| Compound | Symmetry | System | Method | Remark | Result |
|---|---|---|---|---|---|
| ordered Hf0.5Zr0.5O2 | No. 7 | substitutional antimony impurity at the hafnium site, M_tot = 0 μ_B at q = +1, M_tot = 1 μ_B at q = 0 | r²SCAN | one charge is never the lowest (negative U); from an extrapolated curve; such barriers missed their lab check, and real ones can be far lower | classical capture barrier from the configuration-coordinate curves (electron capture at charge +1) 0.04 eV |
| α-aluminium oxide | - | substitutional mercury impurity at the aluminum site, M_tot = 0 μ_B at q = -1, M_tot = 1 μ_B at q = -2 | HSE | such barriers missed their lab check, and real ones can be far lower | classical capture barrier from the configuration-coordinate curves (electron capture at charge -1) 0.06 eV; Marcus capture barrier (electron capture at charge -1) 0.06 eV |
| zircon-type hafnium orthosilicate | - | substitutional antimony impurity at the hafnium site, M_tot = 1 μ_B at q = -2, M_tot = 0 μ_B at q = -3 | HISS | one charge is never the lowest (negative U); a lower electronic state was found; one vibration describes it poorly; such barriers missed their lab check, and real ones can be far lower | classical capture barrier from the configuration-coordinate curves (electron capture at charge -2) 0.61 eV; Marcus capture barrier (electron capture at charge -2) 0.26 eV |
| β-Ga2O3 | C2/m | Ta on Ga's site, on the Ga site with 6 O neighbours at a mean 2.00 Å, net spin 0 μB at charge +2 and 1 μB at charge +1 | HISS | such barriers missed their lab check, and real ones can be far lower | classical capture barrier from the configuration-coordinate curves (electron capture at charge +2) 0.01 eV; Marcus capture barrier (electron capture at charge +2) 0.01 eV |
| wurtzite GaN | P63mc | B on Ga's site next to Li on Ga's site, net spin 1 μB at charge -1 and 0 μB at charge -2 | r²SCAN | such barriers missed their lab check, and real ones can be far lower | classical capture barrier from the configuration-coordinate curves (electron capture at charge -1) 0.18 eV |
| sinoite (disilicon dinitride oxide) | - | substitutional antimony impurity at the silicon site, M_tot = 0 μ_B at q = +1, M_tot = 1 μ_B at q = 0 | HISS | such barriers missed their lab check, and real ones can be far lower | classical capture barrier from the configuration-coordinate curves (hole capture at charge 0) 0.76 eV; Marcus capture barrier (hole capture at charge 0) 0.46 eV |
| cubic diamond (carbon) | - | complex of substitutional germanium and the hydrogen interstitial, M_tot = 0 μ_B at q = +1, M_tot = 1 μ_B at q = 0 | DD-r2SCAN | it has rearranged away from the named sites; the pair isn't bound at some charges; from an extrapolated curve; such barriers missed their lab check, and real ones can be far lower | classical capture barrier from the configuration-coordinate curves (electron capture at charge +1) 2.11 eV |
| 4H-SiC | P63mc | Ga on Si's site next to a vacancy of Si, on the hexagonal site of Si and the hexagonal site of Si, net spin 1 μB at charge 0 and 2 μB at charge -1, in a metastable form at charge -1 | HISS | the same atoms are lower as another defect; may be a broken-symmetry spin state; the spin is unsure; the pair isn't bound at some charges; such barriers missed their lab check, and real ones can be far lower | classical capture barrier from the configuration-coordinate curves (hole capture at charge -1) 0.25 eV; Marcus capture barrier (hole capture at charge -1) 0.14 eV |
| β-silicon nitride | - | complex of a substitutional carbon impurity at the nitrogen site and a vacant nitrogen site, on N bonded to 3 Si at 1.73 Å on average and N bonded to 3 Si at 1.74 Å on average, magnetization 0 μB per cell at charge +2 and 1 μB per cell at charge +1, not the lowest-energy form at charge +1 | HISS | one charge is never the lowest (negative U); from an extrapolated curve; such barriers missed their lab check, and real ones can be far lower | classical capture barrier from the configuration-coordinate curves (electron capture at charge +2) 0.94 eV |
| anatase titania | No. 141 | substitutional nitrogen impurity at the oxygen site, total spin moment of 1 μB in the +4 charge state and 2 μB in the +3 charge state, with a metastable structure in the +4 charge state | HISS | it has rearranged away from the named sites; one charge is never the lowest (negative U); the carrier changes its orbital on the way; one vibration describes it poorly; from an extrapolated curve; such barriers missed their lab check, and real ones can be far lower | classical capture barrier from the configuration-coordinate curves (electron capture at charge +4) 0.95 eV; Marcus capture barrier (electron capture at charge +4) 0.27 eV |
| InGaZnO4 | P2/m | F on O's site next to W on In's site, with its cations ordered, on the In site with 6 O neighbours at a mean 2.19 Å and the O site with 1 Ga + 3 In neighbours at a mean 2.15 Å, net spin 1 μB at charge +3 and 2 μB at charge +2 | HISS | the pair isn't bound at some charges; such barriers missed their lab check, and real ones can be far lower | classical capture barrier from the configuration-coordinate curves (electron capture at charge +3) 0.00 eV; Marcus capture barrier (electron capture at charge +3) 0.00 eV; classical capture barrier from the configuration-coordinate curves (hole capture at charge +2) 1.41 eV; Marcus capture barrier (hole capture at charge +2) 0.54 eV |
| germanium | - | arsenic–vacancy pair, M_tot = 1 μ_B at q = -2, M_tot = 0 μ_B at q = -3 | HSE | less sure for a partly filled level; from an extrapolated curve; such barriers missed their lab check, and real ones can be far lower | classical capture barrier from the configuration-coordinate curves (hole capture at charge -3) 1.90 eV |